The etch step (*NH)2(*O)Si(OH) + HF(g) → (*NH)2SiF(OH) + *OH (HF breaking the Si-O back bond, with a neighbouring group of the surface as the proton's relay) on amorphous Si2N2O surface with 1.7 NH2/nm², 3.4 OH/nm² and 3.4 NH/nm² (at the Si that starts bonded to O at 1.62, O at 1.66, N at 1.70 and N at 1.73 Å, whose 1.66 Å bond breaks, 1.18 nm² cell) was studied in rev-vdW-DF2//r2SCAN+rVV10 (remark: r2SCAN+rVV10 missed its lab check on barriers; a higher saddle may lie on the way; its edge-sharing tetrahedra may be unusually reactive; one patch of a glass that a learned potential made; one site of one small amorphous model; the saddle covers only a later part of the step; the surface is metastable, as it has a lower form), where its activation barrier (from the adsorbed state) equals 2.31 eV.

Within DFT-PBEsol, the band of the symmetric Mo-O stretch of O bonded to Mo and Ni (one mode per cell) at the reacting site after the step MoO2Cl2 → MoO2Cl* + Cl* on bare Ni(111) (0.8 nm² cell) (remark: the product may have lower forms) is found to have a mean length of the stretching bonds of 1.757 Å.